compound & space group & case & method & remark & result \\
\hline
HfTa$_{3}$C$_{4}$ & Pm$\bar{3}$m, #221 & 7.5 GPa & vdW-DF-cx & - & density of states within about 0.2 eV of the Fermi level 0.273 states/eV per atom \\
CrHfN$_{2}$ & P4/mmm, #123 & - & PBE & - & net magnetic moment 0.72 μB per atom \\
Sr$_{2}$MgWO$_{6}$ (strontium magnesium tungstate) & I4/m, #87 & - & r2SCAN & - & lowest optical phonon at the zone centre (negative if imaginary) 27.12 cm⁻¹; mean electronic relative permittivity 4.050; long-wavelength refractive index (mean over directions) 2.013; birefringence (extraordinary less ordinary index) 0.011 \\
Al$_{2}$B$_{2}$N$_{3}$As & Pmm2, #25 & 2 GPa & rVV10 & - & mean electron effective mass 0.32 electron masses \\
TaNbAsP & Pmm2, #25 & [010] axis strained by +1.6%, remaining dimensions unchanged & PET-OMAD-S (machine-learned potential) & - & energy relative to the unstrained cell 3.616 meV/atom; uniaxial stress, positive in tension 4.418 GPa \\
Au$_{2}$AgSn$_{3}$ & P$\bar{3}$m1, #164 & - & r2SCAN+SOC & doubtful: it includes the strain energy of another functional's geometry & formation energy -0.08 eV per atom \\
NaLiSb$_{2}$Se$_{4}$ & Pmm2, #25 & uniaxially strained by +1% along [001] & r2SCAN & - & energy relative to the unstrained cell 0.250 meV/atom; uniaxial stress, positive in tension 0.319 GPa \\
BaSrTi2O6 & P4mm & +1.6% biaxial strain in the (001) plane & PBE & - & strain normal to the (001) plane -1.970 % \\